| Compound | Space group | Case | Functional | Remark | Surface energy [J/m2] | experiment |
|---|---|---|---|---|---|---|
| (001)-oriented tetragonal Cs2VF4 surface | I4/mmm, No. 139 | 14.6 Å film | r2SCAN | not the ground state | 0.1 | - |
| Zr4NiP | P4/mcc | (101) surface, 6.1 Å film | r2SCAN | - | 1.8 | - |
| CaMgLa2 | P4mm | (110) surface, 10.4 Å film | HSE06 | doubtful: it includes the strain energy of another functional's geometry | 0.6 | - |
| ZnTe | P63mc | (10-10) surface, 11.1 Å film | r2SCAN | - | 0.4 | ZnTe (F-43m): surface energy = 0.56 J/m² ((110) face, fracture energy, fracture experiments) |
| (010)-oriented monoclinic IrNi5 surface | Cm, No. 8 | 7.6 Å film | r2SCAN | - | 2.4 | - |
| (100)-oriented tetragonal ordered ZnSn0.5Si0.5As2 surface | I-42m, No. 121 | 14.2 Å film | r2SCAN+D3(BJ) | - | 1.0 | - |
| (010)-oriented monoclinic ordered Mg0.5Zn0.5Se0.75Te0.25 surface | Cm, No. 8 | 4.2 Å film | MS1 | doubtful: it includes the strain energy of another functional's geometry | 0.3 | - |
| (10-10)-oriented trigonal Cd2ZnSe3 surface | P31m, No. 157 | 6.3 Å film | WC | doubtful: it includes the strain energy of another functional's geometry | 0.4 | - |
| (110)-oriented tetragonal Zr2TiAu surface | P4/mmm, No. 123 | 4.4 Å film | BEEF-vdW | doubtful: it includes the strain energy of another functional's geometry | 1.6 | - |
| (100)-oriented tetragonal Mn2CrGeN surface | I4/mcm, No. 140 | 5.2 Å film | PBEsol | - | 2.0 | - |
| (101)-oriented tetragonal SrCu4Sn2 surface | I4/mcm, No. 140 | 5.6 Å film | PET-OMAD-S (machine-learned potential) | - | 0.9 | - |
| (010)-oriented orthorhombic La3Ga3Ge surface | Imm2, No. 44 | 4.4 Å film | PBEsol | - | 1.2 | - |